DFT results

At the r2SCAN meta-GGA level, Y2Ir2ZnAl (Ibam) shows a first-neighbor distance r(Ir–Al) of 2.53 Å, a first-neighbor distance r(Ir–Zn) of 2.64 Å and a first-neighbor distance r(Y–Ir) of 2.95 Å.
At the r2SCAN meta-GGA level, Ru5RhAl6 (Cmmm) shows a first-neighbor distance r(Ru–Al) of 2.57 Å and a first-neighbor distance r(Rh–Al) of 2.58 Å.
According to r2SCAN meta-GGA, Cs2RbPaF8 (I-4m2) has a first-neighbor distance r(Pa–F) of 2.22 Å, a first-neighbor distance r(Rb–F) of 2.92 Å and a first-neighbor distance r(Cs–F) of 2.96 Å.
According to r2SCAN meta-GGA, CuAgAuZn (F-43m) has a first-neighbor distance r(Ag–Zn) of 2.69 Å, a first-neighbor distance r(Cu–Ag) of 2.69 Å and a first-neighbor distance r(Cu–Au) of 2.69 Å.